Computed values

NaCl-type potassium iodide, Se_I center, 1-in-16 replacement by vdW-DF-C09 -> net spin moment of the cell 1 μB, largest spin moment on one atom 0.819 μB
RbPb₂PBr₂ (P6̄m2), Se_Br center, 25% Se-doped by rSCAN (remark: doubtful) -> net spin moment of the cell 0.184 μB, largest spin moment on one atom 0.037 μB
ordered AlAs₀.₅Sb₀.₅ (R3m), Al_Sb⁰ center, 28-site supercell by HSE03 (remark: doubtful) -> net spin moment of the cell 0.437 μB, largest spin moment on one atom 0.038 μB
BaSnF4 (P4/nmm), Bi substituting for Sn, 1 in 4 by PBE+D3 (remark: doubtful) -> net spin moment of the cell 0.331 μB, largest spin moment on one atom 0.098 μB
NaBiF₆ (sodium hexafluorobismuthate) (Fm3̄m), v_Bi⁰ center, 32-site supercell by r2SCAN (remark: doubtful) -> net spin moment of the cell 5 μB
SbSBr (antimony sulfide bromide) (Pnma), S_Br⁰ center, 24-site supercell by LDA (remark: doubtful: the moment doesn't fit the electron count, so bands are partly filled on this k-mesh) -> net spin moment of the cell 0.899 μB, largest spin moment on one atom 0.319 μB
ordered Cs₀.₂₅Rb₀.₇₅H (Pm3̄m), Ba_Cs center, 1-in-4 replacement by PBE+D3(BJ) (remark: doubtful) -> net spin moment of the cell 0.007 μB, largest spin moment on one atom 0.001 μB
ordered Si₀.₇₅Ge₀.₂₅O₂ (C2), Liᵢ⁰ center, 24-site supercell by PBE -> net spin moment of the cell 0.999 μB, largest spin moment on one atom 0.274 μB
La₃FeO₆ (R3), N_O center (next to 1 Fe), 16.7% N-doped by r2SCAN -> net spin moment of the cell 4 μB, largest spin moment on one atom 2.953 μB
ordered Cd₀.₅Zn₀.₅Te (P4̄m2), Sb_Cd center, 1-in-8 replacement by PBE+D3 (remark: doubtful) -> net spin moment of the cell 0.244 μB, largest spin moment on one atom 0.050 μB
CuIn₂O₄ (Fd3̄m), Inᵢ⁰ center, 28-site supercell by r2SCAN -> net spin moment of the cell 1.002 μB, largest spin moment on one atom 0.422 μB
ordered Ga₀.₅Al₀.₅N (P3m1), Mg_Al center, 1-in-9 replacement by PW91 (remark: doubtful: the moment doesn't fit the electron count, so bands are partly filled on this k-mesh) -> net spin moment of the cell 0.569 μB, largest spin moment on one atom 0.023 μB
trigonal dilithium hexafluorozirconate, v_Li⁰ center, 27-site supercell by PBEsol -> net spin moment of the cell 0.999 μB, largest spin moment on one atom 0.082 μB
In₂GaAlO₆ (P6̄m2), Cd_In center, 1-in-6 replacement by PBE -> net spin moment of the cell 0.997 μB, largest spin moment on one atom 0.104 μB
Ge₃Sn₂SiN₈ (Pm), v_Ge⁰ center (site 3 of 3), 28-site supercell by PBEsol -> net spin moment of the cell 4.001 μB
rutile-type silicon(IV) oxide, N_O center, 6.25% N doping, +1% biaxial strain in the (001) plane by r2SCAN -> net spin moment of the cell 1 μB, largest spin moment on one atom 0.592 μB